Computed values

DD-PBE0 on HSE06 geometries predicts that N(O)-N(O) in hexagonal La2O3 (space group #164) (charge +2, spin 1, on the O site with 6 La at a mean 2.73 Å and the O site with 4 La at a mean 2.39 Å, about Cs symmetry) has a net spin on all the La atoms of 0.23 electrons, a net spin on all the N atoms of 1.65 electrons and a net spin on all the O atoms of 0.12 electrons.